Calculated properties

With r2SCAN+D3(BJ), we obtain for Bi substituting for Ti in TiTaCN (space group R3m) (1 in 13) a substitution energy of 9.0 eV.

With LDA, we obtain for a Ru substitutional on Ir (next to 2 Ir, 2 Ni and 6 Si) in monoclinic Ir2PtNiSi4 (space group Pm) (1/8 substitution) (remark: doubtful: it includes the strain energy of another functional's geometry) a substitution energy of 0.4 eV.

With vdW-DF-C09, we obtain for a P substitutional on Te (site 2 of 4) in triclinic SnGeBi4Te8 (space group P-1) (1/16 substitution) (remark: doubtful: it includes the strain energy of another functional's geometry) a substitution energy of 1.1 eV.

Calculations on a S substitutional on C in rock-salt VC (1/16 substitution) with GGA-PBE (remark: doubtful: it includes the strain energy of another functional's geometry) yield a substitution energy of 0.3 eV.

With r²SCAN, we obtain for a Hf substitutional on Ti in perovskite Ti3AlC (1/24 substitution) (remark: doubtful: it includes the strain energy of another functional's geometry) a substitution energy of 0.3 eV.

With GGA-PBEsol, we obtain for Cl substituting for O (site 4 of 4) in Re3MoO12 (space group P4/mmm) (1 in 24) (remark: doubtful: the cell isn't fully relaxed) a substitution energy of 2.5 eV.

Calculations on a C substitutional on B in AlB2-type YB2 (-1% (0001) epitaxial strain, dopant fraction 1/16) with MACE-MPA-0 (machine-learned potential) yield a substitution energy of 0.5 eV.

With PBEsol+D3(BJ), we obtain for a Cd substitutional on Sr in calcite-type SrCO3 (1/8 substitution) (remark: doubtful: it includes the strain energy of another functional's geometry) a substitution energy of 5.0 eV.

With r²SCAN, we obtain for a Sn substitutional on Sb in trigonal In3As2Sb (space group P3m1) (1/4 substitution) a substitution energy of 0.8 eV.

With GGA-PBE, we obtain for Be substituting for Al (next to 4 As) in Al3PAs2 (space group I-4m2) (1 in 15) a substitution energy of 1.4 eV.

With PET-MAD-S 1.6 (machine-learned potential), we obtain for a Ta substitutional on Zr in rock-salt ZrC (space group Fm-3m) (1/16 substitution) a substitution energy of 0.4 eV.

Calculations on a P substitutional on N (site 2 of 6) in trigonal Hf3ZrNb2N6 (space group P3m1) (1/18 substitution) with GGA-PBE yield a substitution energy of 2.7 eV.

With LDA, we obtain for a B substitutional on Si (3-fold site) in rhombohedral Si2CGe (space group R3m) (1/14 substitution) (remark: doubtful: it includes the strain energy of another functional's geometry) a substitution energy of 1.0 eV.

With GGA-PBE, we obtain for Sb substituting for Sn in Mn3Sn (space group P63/mmc) (1 in 6) (remark: doubtful: it includes the strain energy of another functional's geometry) a substitution energy of -0.2 eV.

Calculations on O substituting for N (site 6 of 6) in GaAlN2 (space group Pm) (1 in 12) with GGA-PBE (remark: doubtful: it includes the strain energy of another functional's geometry) yield a substitution energy of -1.4 eV.

With GGA-PBEsol, we obtain for a Cu substitutional on Mg in tetragonal MgSc2Se4 (space group I41/amd) (1/4 substitution) a substitution energy of 2.6 eV.

With GGA-PBE, we obtain for a Co substitutional on Fe in C15 HfFe2 (space group Fd-3m) (1/16 substitution) a substitution energy of 0.0 eV.

Calculations on an Al substitutional on Si (site 2 of 2) in trigonal Si3As4 (space group P31c) (1/12 substitution) with GGA-PBEsol yield a substitution energy of -0.6 eV.

Calculations on a Ge substitutional on Al (site 2 of 4) in trigonal Al4Se3S (space group P3m1) (1/16 substitution) with MACE-MPA-0+D3(BJ) (machine-learned potential) yield a substitution energy of 0.9 eV.

With GGA-PBE, we obtain for a Cd substitutional on Re in hexagonal ReRu3 (space group P63/mmc) (1/6 substitution) a substitution energy of 2.3 eV.

With SevenNet-0 (machine-learned potential), we obtain for a W substitutional on Hf (6-fold site) in rhombohedral Hf2Zr2N3 (space group R3m) (1/8 substitution) a substitution energy of 4.3 eV.

With GGA-PBEsol, we obtain for a Cl substitutional on N (site 2 of 4) in monoclinic Hf5ZrN6 (space group P2/m) (1/12 substitution) a substitution energy of 5.1 eV.

Calculations on a N substitutional on C in rhombohedral HfZrC2 (space group R-3m) (1/14 substitution) with GGA-PBEsol (remark: doubtful) yield a substitution energy of -2.4 eV.

Calculations on a Mn substitutional on Ta in cubic TaNbCr4 (space group F-43m) (1/4 substitution) with r²SCAN (remark: doubtful: it includes the strain energy of another functional's geometry) yield a substitution energy of 0.6 eV.

With PET-OMat-S+D3(BJ) (machine-learned potential), we obtain for a Pd substitutional on In (next to 1 Ga and 3 Se) in trigonal In2Ga2SSe3 (space group P3m1) (1/8 substitution) a substitution energy of 1.8 eV.

With PET-MAD-S 1.6 (machine-learned potential), we obtain for an As substitutional on S (next to 2 Mo and 1 Re) in orthorhombic MoReS2Te2 (space group Imm2) (1/8 substitution) a substitution energy of 1.4 eV.

Calculations on O substituting for N in BN (space group F-43m) (1 in 27) with PBE+D3(BJ) (remark: doubtful: it includes the strain energy of another functional's geometry) yield a substitution energy of 2.2 eV.

With PET-OMAD-S+D3(BJ) (machine-learned potential), we obtain for a S substitutional on As (site 2 of 2) in monoclinic In2Ga5P5As2 (space group Cm) (1/6 substitution) a substitution energy of -0.6 eV.

With LDA, we obtain for a Cl substitutional on Se (site 5 of 7) in monoclinic Mo4SSe7 (space group Pm) (1/14 substitution) (remark: doubtful: it includes the strain energy of another functional's geometry) a substitution energy of 0.3 eV.

With r²SCAN, we obtain for a Ga substitutional on Ge in rhombohedral Zn2SnGeO6 (space group R3) (1/4 substitution) (remark: doubtful: it includes the strain energy of another functional's geometry) a substitution energy of 1.3 eV.

With PET-MAD-S 1.6 (machine-learned potential), we obtain for an In substitutional on Ga in monoclinic GaAl3As4 (space group Pm) (1/4 substitution) a substitution energy of 0.2 eV.

With LDA, we obtain for a Si substitutional on N (next to 1 Ga, 2 Mg and 1 Sn) in monoclinic MgScGaSnN4 (space group Pm) (at a (100) biaxial strain of +3.6% (ordered structure's axes), site fraction 1/16) (remark: doubtful: it includes the strain energy of another functional's geometry) a substitution energy of 4.6 eV.